compound, space group, system, theory, remark, surface energy σ [J/m^2]
GaMo₂C MAX phase (202̄1) surface, "P6₃/mmc, hexagonal", -, r2SCAN meta-GGA, -, 1.9
Li2BaSnS4, I-42m, (001) surface, r2SCAN meta-GGA, -, 0.5
Ti2AlN, P63/mmc, (10-10) surface, r²SCAN+rVV10, -, 2.1
Sn₃Pd₅Ba (130) surface, "Cmcm, orthorhombic", -, r2SCAN meta-GGA, -, 1.0
TaNi, R-3m, (01-15) surface, r2SCAN meta-GGA, -, 2.8
LaMn2Ge2, I4/mmm, (112) surface, r2SCAN meta-GGA, -, 1.2
WCs₂O₄ (101) surface, "Pnma, orthorhombic", -, r²SCAN+rVV10, -, 0.3
VMg₂BiO₆ (201) surface, "Cmcm, orthorhombic", -, r2SCAN meta-GGA, -, 0.9
Y₆CN₂ (401̄) surface, "C2/m, monoclinic", -, r²SCAN+rVV10, -, 1.3
AlInCu₂SeS₃ (011̄) surface, "P1, triclinic", -, r2SCAN meta-GGA, -, 0.5
MgAg₂SiSe₃S (001) surface, "Cm, monoclinic", -, r2SCAN meta-GGA, -, 0.3
yavapaiite-type BaGeP₂O₈ (100) surface, -, -, r2SCAN meta-GGA, -, 0.9
Ga₁₁BiBa₂O₂₀ (310) surface, "Cm, monoclinic", -, r2SCAN meta-GGA, perhaps lowered by a distortion, 1.2
V₂₀Si₄C₇P (021) surface, "Cmm2, orthorhombic", -, r2SCAN meta-GGA, -, 2.8
BeCoTa₄ (100) surface, "I422, tetragonal", spin polarisation off, r2SCAN meta-GGA, -, 3.0
ScPr₂Si₂ (210) surface, "P4/mbm, tetragonal", -, r2SCAN meta-GGA, -, 1.3
α-NaVO3, C2/c, (110) surface, r²SCAN+rVV10, -, 0.5
double perovskite NbScBa₂O₆ (110) surface, -, -, r2SCAN meta-GGA, -, 1.3
Nb₅Ge₄ (010) surface, "Pnma, orthorhombic", -, r2SCAN meta-GGA, -, 1.5
Ca3Rh4Sn4, I-43m, (110) surface, r2SCAN meta-GGA, -, 1.1
Mg3TeSe2, Cmc21, (110) surface, r²SCAN+rVV10, -, 0.5
RuCeB₂ (201) surface, "Pnma, orthorhombic", -, r2SCAN meta-GGA, -, 2.1
AgErTe₂ (100) surface, "P4̄2₁m, tetragonal", -, r²SCAN+rVV10, -, 0.6
InTi₃B (100) surface, "Pm3̄m, cubic", -, r2SCAN meta-GGA, -, 2.0